First-principles data

HSE06 gives Rb2MgB2O5 in C2 a calculated smallest valence-to-conduction band separation at the same k-point of 5.03 eV.
HSE06 predicts that Li₂PbTeO₆ in R-3, #148 has a calculated smallest valence-to-conduction band separation at the same k-point of 2.59 eV and a calculated fundamental gap including spin–orbit effects of 2.49 eV.
HSE06 predicts that Ba2IrNbO6 in Fm-3m has a calculated smallest valence-to-conduction band separation at the same k-point of 2.96 eV and a calculated fundamental gap including spin–orbit effects of 2.75 eV.
HSE06 gives CrSCl in Pmmn, #59 a calculated smallest valence-to-conduction band separation at the same k-point of 1.88 eV.
r2SCAN+rVV10 gives MgHgSe₂ in R-3m, #166 a calculated smallest valence-to-conduction band separation at the same k-point of 1.63 eV.
HSE06 gives CsBa₂Ta₂O₆(BO₃) in P-42₁m, #113 a calculated smallest valence-to-conduction band separation at the same k-point of 3.86 eV.
r2SCAN+U predicts that NiTi(PO4)2 in C2/m has a calculated smallest valence-to-conduction band separation at the same k-point of 2.21 eV.
Measurements on SiSe2 (phase not stated) find a band gap of 2.4 eV. HSE06 gives SiSe2 in I-42d a calculated smallest valence-to-conduction band separation at the same k-point of 3.33 eV and a calculated fundamental gap including spin–orbit effects of 3.21 eV.